First-principles data

[LAK on r2SCAN geometries] amorphous InGaZnO4 of low density (4.75 g/cm³), In atom (neighbours O at 2.04, 2.13, 2.18, 2.29 and 2.34 Å; H at 1.97 Å; nearest metal Ga at 3.04 Å; 1.97 Å from the defect) at an O vacancy holding one H (charge 0; as H on metal; the missing O was bonded to 2 In and 1 Zn; nearest metals Zn at 1.7 Å, In at 2.3 Å, In at 2.4 Å, Ga at 3.2 Å and Ga at 3.7 Å) (remark: a learned potential made the glass; this form is never the stable one in HSE06): site-projected s spin magnetisation (PAW sphere) = 0.010 electrons, p contribution to the atom's net spin in its projector augmented-wave (PAW) sphere = 0.012 electrons, d-orbital spin population in the atom's PAW sphere = 0.005 electrons
[r2SCAN] amorphous ternary oxide containing indium and zinc in a mole ratio of 1 to 2, In atom (neighbours O at 2.06, 2.09, 2.10, 2.10 and 2.32 Å; nearest metal Zn at 2.85 Å; 2.62 Å from the defect) at interstitial H (charge 0; as H on metal; nearest metals Zn at 2.2 Å, In at 2.5 Å, In at 2.6 Å, In at 2.9 Å and Zn at 3.0 Å) (remark: a learned potential made the glass; the structure isn't a minimum in HSE06; this form is never the stable one in HSE06): site-projected s spin magnetisation (PAW sphere) = -0.003 electrons, p contribution to the atom's net spin in its projector augmented-wave (PAW) sphere = -0.003 electrons, d-orbital spin population in the atom's PAW sphere = 0.001 electrons
[LAK on r2SCAN geometries] amorphous In-Ga-Zn oxide (In:Ga:Zn = 1:2:1), Ga atom (neighbours O at 1.88, 1.89 and 1.91 Å; nearest metal Zn at 2.82 Å; 1.59 Å from the defect) with the most spin in its sphere at an O vacancy (charge +1; the missing O was bonded to 1 In and 2 Ga; nearest metals Ga at 1.6 Å, Ga at 2.8 Å, In at 2.8 Å, In at 2.9 Å and Zn at 3.2 Å) (remark: a learned potential made the glass; this form is never the stable one in HSE06): site-projected s spin magnetisation (PAW sphere) = 0.169 electrons, p contribution to the atom's net spin in its projector augmented-wave (PAW) sphere = 0.125 electrons, d-orbital spin population in the atom's PAW sphere = -0.004 electrons
[LAK on r2SCAN geometries] non-crystalline In–Ga–Zn oxide with [In]:[Ga]:[Zn] = 3:1:2, In atom (neighbours O at 2.03, 2.10, 2.11 and 2.13 Å; nearest metal Zn at 2.99 Å; 2.29 Å from the defect) at an O vacancy (charge +1; the missing O was bonded to 3 In; nearest metals In at 2.1 Å, In at 2.3 Å, In at 3.0 Å, Zn at 3.4 Å and Zn at 3.4 Å) (remark: a learned potential made the glass; it may ionize in a larger cell; this form is never the stable one in HSE06): site-projected s spin magnetisation (PAW sphere) = 0.013 electrons, p contribution to the atom's net spin in its projector augmented-wave (PAW) sphere = 0.005 electrons, d-orbital spin population in the atom's PAW sphere = 0.005 electrons
[LAK on r2SCAN geometries] amorphous In-Ga-Zn oxide (In:Ga:Zn = 1:3:2), Zn atom (neighbours O at 1.99, 1.99, 1.99 and 2.01 Å; nearest metal Zn at 2.86 Å; 3.8 Å from the defect) at an O vacancy (charge +1; the missing O was bonded to 2 Ga and 1 Zn; nearest metals Ga at 1.6 Å, Ga at 1.9 Å, Zn at 2.1 Å, Zn at 3.8 Å and Ga at 3.8 Å) (remark: a learned potential made the glass; this form is never the stable one in HSE06): site-projected s spin magnetisation (PAW sphere) = 0.004 electrons, p contribution to the atom's net spin in its projector augmented-wave (PAW) sphere = 0.005 electrons, d-orbital spin population in the atom's PAW sphere = 0.003 electrons
[HSE06 on r2SCAN geometries] non-crystalline In–Ga–Zn oxide with [In]:[Ga]:[Zn] = 2:1:2, O atom (neighbours Zn at 1.95 Å (which has 4 O), In at 2.07 Å (6 O), In at 2.12 Å (5 O); 2.42 Å from the defect) at an O vacancy holding two H (charge +1; as two H on metals; the missing O was bonded to 3 In and 1 Zn; nearest metals In at 2.0 Å, Zn at 2.1 Å, In at 2.3 Å, In at 2.5 Å and Zn at 3.6 Å) (remark: a learned potential made the glass; the structure isn't a minimum in HSE06; this form is never the stable one in HSE06): site-projected s spin magnetisation (PAW sphere) = 0.004 electrons, p contribution to the atom's net spin in its projector augmented-wave (PAW) sphere = 0.118 electrons
[r2SCAN] Ga2O3 in the amorphous state, O atom (neighbours Ga at 1.83 Å (which has 4 O), Ga at 2.05 Å (6 O), Ga at 2.08 Å (4 O), Ga at 2.14 Å (5 O); 2.99 Å from the defect) at an O vacancy (charge +1; the missing O was bonded to 3 Ga; nearest metals Ga at 1.9 Å, Ga at 2.3 Å, Ga at 2.9 Å, Ga at 3.2 Å and Ga at 3.5 Å) (remark: a learned potential made the glass; this form is never the stable one in HSE06): site-projected s spin magnetisation (PAW sphere) = 0.007 electrons, p contribution to the atom's net spin in its projector augmented-wave (PAW) sphere = 0.043 electrons
[LAK on r2SCAN geometries] amorphous ternary oxide containing indium and zinc in a mole ratio of 1 to 5, Zn atom (neighbours O at 1.90, 1.96 and 1.96 Å; nearest metal Zn at 2.69 Å; 2.03 Å from the defect) at an O vacancy (charge +1; the missing O was bonded to 4 Zn; nearest metals Zn at 1.8 Å, Zn at 1.9 Å, Zn at 2.0 Å, Zn at 2.5 Å and Zn at 3.2 Å) (remark: a learned potential made the glass; this form is never the stable one in HSE06): site-projected s spin magnetisation (PAW sphere) = 0.020 electrons, p contribution to the atom's net spin in its projector augmented-wave (PAW) sphere = 0.029 electrons, d-orbital spin population in the atom's PAW sphere = 0.009 electrons